ZrIrCu in Cmcm, No. 63, (100) slab, film thickness 6.3 Å
functional: HSE06
calculated band gap Eg: 0.00 eV

KCuO2 in Cmcm, No. 63, (100) slab, film thickness 11.2 Å
functional: HSE06
calculated band gap Eg: 2.32 eV

CuHgSI in Pna21
functional: HISS
calculated band gap Eg: 2.24 eV

YCuAs2 in I4/mmm, No. 139, (100) slab, film thickness 7.7 Å
functional: GAM
calculated band gap Eg: 0.00 eV

CaCrF5 in C2/c, No. 15
functional: GW (G0W0@HSE06)
calculated band gap Eg: 7.41 eV

TiMoSi4 in C2/m, (110) surface, 10.1 Å film
functional: HSE06
calculated band gap Eg: 0.00 eV

Au4Ag7Sb in C2/m, No. 12
functional: r²SCAN
calculated band gap Eg: 0.00 eV

Fe2Co3Pt5 in P4/mmm, No. 123, (110) slab, film thickness 5.7 Å
functional: HSE06
calculated band gap Eg: 0.00 eV

Sn3Se4 in R-3m
functional: LDA
calculated band gap Eg: 0.00 eV

TiCu3O4 in Cm, No. 8, (010) slab, film thickness 5.9 Å
functional: HISS
calculated band gap Eg: 0.15 eV
experimental value: bulk TiCu3O4 (phase not stated): optical gap 2.15 eV ((Ahν)^1/2 plot, UV-Vis DRS Tauc plot)

WPt4Cu3 in I4/mmm, (100) surface, 5.8 Å film
functional: HSE06
calculated band gap Eg: 0.00 eV

Ti2RuNiGe2 in Pmn2_1, No. 31, (100) slab, film thickness 7.6 Å
functional: HSE06
calculated band gap Eg: 0.00 eV

HfAgCuIn, (110)-cut slab, around 14 Å in thickness
functional: HSE06
calculated band gap Eg: 0.00 eV

Rh5Al, (101)-cut slab, slab thickness ca. 11 Å, Miller indices {331} in the underlying cubic lattice, Ir substitution at the outermost Rh positions
functional: PBEsol
calculated band gap Eg: 0.00 eV

In3AlN3P in P3m1, No. 156, (11-20) slab, film thickness 8.9 Å
functional: HSE12
calculated band gap Eg: 1.02 eV

Pd2GeSi in P4mm, No. 99, (110) slab, film thickness 4.8 Å
functional: r²SCAN
calculated band gap Eg: 0.00 eV